formula, system, functional, remark, "energy of the transition state less that on the clean surface, both relative to the gas [eV]"
reaction Ru(C2H5)Cp(CO)2* → Ru(cyclo[CCHCHCHCH])(C2H5)(CO)2* + H* on Ru(10-15) precovered with 8.9 O per nm², A = 1.69 nm², RPBE//rev-vdW-DF2, "the layer has a lower arrangement that the search missed; the layer rearranges into a higher form than its reference, and a lower one may exist; the search may have missed a lower arrangement of the layer; it binds differently on the clean surface", 1.14